{"formula": "baddeleyite-type hafnia", "case": "N in an interstitial position, charge 0, spin 1/2, about C1 symmetry, nucleus: Hf with 7 O at 2.09 to 2.29 Å and 1 N at 2.19 Å, 2.19 Å from the atom with the most spin", "xc": "PBEsol on HSE06 geometries", "remark": "the isotropic part lacks core polarization", "isotropic hyperfine coupling constant of ¹⁷⁷Hf [MHz]": -9.37, "b(¹⁷⁷Hf) in A∥ = a + 2b [MHz]": 0.82}